DFT results

a-HfO2, initially bare, with O swapped for 2 F at 2.5 nm⁻², recoil ejection of HfF from the surface, outward-normal kick to the whole HfF group incl. shared ligands, 3 Hf-O, 3 Hf-F and 1 F-Hf bonds to the surface, Hf 2.83 Å below the highest atom, 1.19 nm² cell, 0 K, one trajectory, 17.96 eV recoil, departing fragment = kicked atoms plus ligands that stayed on them, minus any that broke away
functional: r²SCAN molecular dynamics
remark: may be off, as the trajectory didn't conserve energy well; a learned potential made the glass
magnetic moment within the departing fragment's atomic spheres (at 14.07 fs): 0.00 μB
magnetic moment within the departing fragment's atomic spheres (at 26.33 fs): 0.00 μB
magnetic moment within the departing fragment's atomic spheres (at 42.69 fs): 0.00 μB
magnetic moment within the departing fragment's atomic spheres (at 63.1 fs): 0.00 μB
magnetic moment within the departing fragment's atomic spheres (at 87.46 fs): 0.00 μB
magnetic moment within the departing fragment's atomic spheres (at 115.94 fs): 0.00 μB